formula & symmetry & case & method & remark & result \\
\hline
beta-silicon nitride & P6$_3$/m, No. 176 & palladium on the silicon site (PdSi), total magnetic moment 2 μB for q = 0 and 3 μB for q = -1 & DD-r2SCAN + one-dimensional multiphonon theory with HSE06 coupling & the spin is unsure; other routes probably dominate; such values missed their lab check badly, and real capture can be far faster & direct multiphonon hole capture cross-section at 300 K, charge state -1 2.7e-18 cm² \\
zinc-blende SiGe & F-43m & interstitial Fe, an ordered alloy, net spin 3 μB at charge +1 and 2 μB at charge 0 & r2SCAN + one-dimensional multiphonon theory with HSE06 coupling & from an extrapolated curve; other routes probably dominate; such values missed their lab check badly, and real capture can be far faster & σ$_n$ (direct multiphonon, 300 K, q = +1) 8.4e-24 cm² \\
gallium nitride (GaN) & - & nitrogen-on-gallium antisite defect (NGa), total spin moment of 0 μB in the +2 charge state and 1 μB in the +1 charge state, with a metastable structure in the +1 charge state & DD-r2SCAN + one-dimensional multiphonon theory with HSE06 coupling & a lower electronic state was found; other routes probably dominate; such values missed their lab check badly, and real capture can be far faster & σ$_n$ (direct multiphonon, 300 K, q = +2) 9.2e-22 cm² \\
monoclinic hafnium oxide & - & silver in an interstitial position (Ag$_\text{i}$), total magnetic moment 0 μB for q = +3 and 1 μB for q = +2 & HSE06 + one-dimensional multiphonon theory & the host also self-traps holes; the repulsion is overstated; such values missed their lab check badly, and real capture can be far faster & direct multiphonon hole capture cross-section at 300 K, charge state +2 1.6e-19 cm²; direct multiphonon hole capture cross-section at 150 K, charge state +2 4.8e-21 cm²; direct multiphonon hole capture cross-section at 450 K, charge state +2 7.6e-19 cm²; C$_p$ (300 K, direct multiphonon capture, defect charge q = +2 before capture) 1.1e-12 cm³/s; activation energy of the hole capture cross section near 300 K for charge state +2 0.11 eV \\
4H-silicon carbide & - & molybdenum on the silicon site (MoSi), at the k site of Si, total magnetic moment 1 μ_B for q = +1 and 2 μ_B for q = 0 & r2SCAN + one-dimensional multiphonon theory with HSE06 coupling & from an extrapolated curve; other routes probably dominate; such values missed their lab check badly, and real capture can be far faster & direct multiphonon hole capture cross-section at 300 K, charge state 0 5.8e-18 cm² \\
zinc-blende GaAs & F-43m & Si on Ga's site next to a vacancy of As, net spin 1 μB at charge +1 and 0 μB at charge 0 & DD-r2SCAN + one-dimensional multiphonon theory with HSE06 coupling & one charge is never the lowest (negative U); from an extrapolated curve; near or past the s-wave limit, so it only shows fast capture; such values missed their lab check badly, and real capture can be far faster & direct multiphonon hole capture cross-section at 300 K, charge state 0 6.5e-14 cm² \\
alpha-alumina & R-3c, No. 167 & carbon in an interstitial position (C$_\text{i}$), total magnetic moment 1 μB for q = -1 and 0 μB for q = -2 & HSE06 + one-dimensional multiphonon theory & depends on where the coupling is taken; such values missed their lab check badly, and real capture can be far faster & σ$_n$ (direct multiphonon, 300 K, q = -1) 3.7e-18 cm²; σ$_n$ (direct multiphonon, 150 K, q = -1) 7.3e-19 cm²; σ$_n$ (direct multiphonon, 450 K, q = -1) 8.3e-18 cm²; C$_n$ (300 K, direct multiphonon capture, defect charge q = -1 before capture) 6.9e-11 cm³/s; activation energy of the electron capture cross-section near 300 K, charge state -1 0.06 eV \\
IGZO (InGaZnO$_4$) & P2/m, No. 10 & sulfur on the oxygen site (SO), cations ordered, O site, first shell of 1 Ga + 3 In with mean distance 2.15 Å, m$_{tot}$ = 1 μB at q = +1 and 0 μB at q = 0, metastable (not lowest-energy) state at q = +1 & HISS + one-dimensional multiphonon theory with HSE06 coupling & one charge is never the lowest (negative U); other routes probably dominate; such values missed their lab check badly, and real capture can be far faster & σ$_n$ (direct multiphonon, 300 K, q = +1) 3.4e-23 cm² \\